First-principles data

## MgZrZn2(110) [Fm-3m], t_film = 11.5 Å
HSE06 results
calculated band gap: 0.00 eV

## Nb2Cr3Al [R-3m], Al-site Sn, 1 in every 4 substituted
MN15-L results
density of states within about 0.4 eV of the Fermi level: 0.605 states/eV per atom

## Ti3TaWC5 [R3m]
MS-B86bl results
density of states within about 0.4 eV of the Fermi level: 0.285 states/eV per atom

## Ag3Cu2Al5 [Cm], neutral Ag-on-Al antisite defect (next to 5 Ag, 6 Al and 1 Cu), 30-atom cell, μi = μi(pure element)
r2SCAN+SOC results
remark: doubtful: it includes the strain energy of another functional's geometry
formation energy: -0.33 eV

## Fe3CoRh4As8 [Cm]
r2SCAN results
mean distance from Co to its 10 nearest neighbours: 2.638 Å
mean distance from Fe to its 10 nearest neighbours: 2.627 Å

## WMo3Se3Te5 [P1], S substituting for Te (site 2 of 5), 1 in 10
PBEsol results
remark: doubtful: it includes the strain energy of another functional's geometry
substitution energy: -1.23 eV

## Cr3Si-type Nb3Pt, Pt-site Ta, 1 in every 8 substituted
HSE03 results
density of states within about 0.4 eV of the Fermi level: 0.812 states/eV per atom

## Pb2AuI7(100) [P-1], t_film = 17.3 Å
r2SCAN results
surface energy: 0.10 J/m²

## Pt3Al [P4/mbm]
r2SCAN+rVV10 results
density of states within about 0.4 eV of the Fermi level: 0.509 states/eV per atom

## Bi2Sb2TeSe5, two-dimensional structure
r2SCAN results
remark: doubtful
hole mass (harmonic mean over directions): 0.935 m_e

## SrAgZn2In [C2], Ag-site Pd, 1 in every 5 substituted
r2SCAN+SOC results
remark: doubtful: it includes the strain energy of another functional's geometry
substitution energy: -0.81 eV

## La3Au2Ag3(10-10) [P-62m], t_film = 19.3 Å
PBEsol results
calculated band gap: 0.00 eV